{"compound": "reaction Ru(C2H5)Cp(CO)2* → Ru(C2H5)(CO)2* + (Cp)* on Ru(10-15) precovered with 8.9 O per nm²", "system": "1.69 nm² of surface per periodic cell", "method": "harmonic transition-state theory on rev-vdW-DF2", "remark": "this method missed its lab check on clean surfaces' barriers; the layer rearranges into a higher form than its reference, and a lower one may exist; the layer has a lower arrangement that the search missed; the search may have missed a lower arrangement of the layer; DFT didn't follow the whole path; may be too fast, as any rise to the separated fragments isn't counted", "log10(k_f/s⁻¹) at 200 °C": -5.4, "log10(k_f/s⁻¹) at 300 °C": -2.2, "log10(k_f/s⁻¹) at 400 °C": 0.1}
{"compound": "the reaction Al(CH3CH(CH2)CH3)(Me-amd)* → Al(CH3CH(CH2)CH3)* + Me-amd* on Al-terminated NiAl(100)", "system": "Me-amd: N,N'-dimethylacetamidinate", "method": "harmonic transition-state theory on optB88-vdW//rev-vdW-DF2", "remark": "the same calculation in rev-vdW-DF2 missed its lab check on barriers; DFT didn't follow the whole path", "log10(k_f/s⁻¹) at 200 °C": 5.1, "log10(k_f/s⁻¹) at 300 °C": 6.5, "log10(k_f/s⁻¹) at 400 °C": 7.5, "log10 of the reverse rate coefficient in s⁻¹ per surface site at 300 °C, for unit coverages of the reacting species": 4.0}
{"compound": "the reaction Mo(PhMe)2* → Mo(cyclo[C(CH2)CHCHCHCHCH])(PhMe)* + H* on Mo(110) precovered with 9.1 NH per nm²", "system": "1.75 nm² cell", "method": "harmonic transition-state theory on rev-vdW-DF2", "remark": "this method missed its lab check on clean surfaces' barriers; the layer has a lower arrangement that the search missed; the barrier may be too high, as the path starts above the reactants' lowest state; the layer rearranges into a higher form than its reference, and a lower one may exist; may be too fast, as any rise to the separated fragments isn't counted", "log10(k_f/s⁻¹) at 200 °C": 5.8, "log10(k_f/s⁻¹) at 300 °C": 7.1, "log10(k_f/s⁻¹) at 400 °C": 8.0}
{"compound": "dissociation of adsorbed NH₃ into adsorbed NH₂ and H on the Al/Ru-terminated RuAl(110) surface", "method": "harmonic transition-state theory on RPBE//rev-vdW-DF2", "log10(k_f/s⁻¹) at 200 °C": -0.2, "log10(k_f/s⁻¹) at 300 °C": 1.9, "log10(k_f/s⁻¹) at 400 °C": 3.4, "log10 of the reverse rate coefficient in s⁻¹ per surface site at 300 °C, for unit coverages of the reacting species": 1.5, "reactive sticking coefficient at 300 °C (log10)": -8.5}
{"compound": "Co–PF₃ bond cleavage in adsorbed Co(PF₃), giving Co* + PF₃*, on Co/Si-terminated CoSi₂(110)", "method": "harmonic transition-state theory on optB88-vdW//rev-vdW-DF2", "remark": "the same calculation in rev-vdW-DF2 missed its lab check on barriers", "log10(k_f/s⁻¹) at 200 °C": 3.8, "log10(k_f/s⁻¹) at 300 °C": 5.4, "log10(k_f/s⁻¹) at 400 °C": 6.4, "log10 of the reverse rate coefficient in s⁻¹ per surface site at 300 °C, for unit coverages of the reacting species": 3.4}
{"compound": "the reaction AlCl2* → AlCl* + Cl* on Al/Cu-terminated η2-CuAl(001) (axes b < c < a)", "method": "harmonic transition-state theory on rev-vdW-DF2", "remark": "this method missed its lab check on barriers", "log10(k_f/s⁻¹) at 200 °C": 8.9, "log10(k_f/s⁻¹) at 300 °C": 9.7, "log10(k_f/s⁻¹) at 400 °C": 10.2, "log10 of the reverse rate coefficient in s⁻¹ per surface site at 300 °C, for unit coverages of the reacting species": 9.1}
{"compound": "Rh(CH₂CHCH₂)(CO)₂* → Rh(CH₂CHCH₂)(CO)* + CO* on NH-precovered Rh(211) (7.5 NH/nm²)", "system": "1.07 nm² of surface per periodic cell", "method": "harmonic transition-state theory on optB88-vdW//rev-vdW-DF2", "remark": "the same calculation in rev-vdW-DF2 missed its lab check on clean surfaces' barriers; the layer rearranges into a higher form than its reference, and a lower one may exist; an earlier saddle may be higher; may be too fast, as any rise to the separated fragments isn't counted", "log10(k_f/s⁻¹) at 200 °C": 11.6, "log10(k_f/s⁻¹) at 300 °C": 11.8, "log10(k_f/s⁻¹) at 400 °C": 11.9, "log10 of the reactive sticking coefficient at 300 °C, neglecting site blocking by the layer": 0.0}
{"compound": "surface step MoF₆* + SiI₃* → MoF₅* + SiFI₃* at MoSi₂(110) in its tetragonal phase with mixed Mo/Si termination", "method": "harmonic transition-state theory on r2SCAN+rVV10//rev-vdW-DF2", "remark": "the same calculation in rev-vdW-DF2 missed its lab check on barriers; the path may rise further; only an estimate, as no saddle converged", "base-10 logarithm of the per-site forward rate constant in s⁻¹ at 200 °C and unit coverages": 6.4, "base-10 logarithm of the per-site forward rate constant in s⁻¹ at 300 °C and unit coverages": 7.6, "base-10 logarithm of the per-site forward rate constant in s⁻¹ at 400 °C and unit coverages": 8.4, "log10 of the reverse rate coefficient in s⁻¹ per surface site at 300 °C, for unit coverages of the reacting species": -7.5}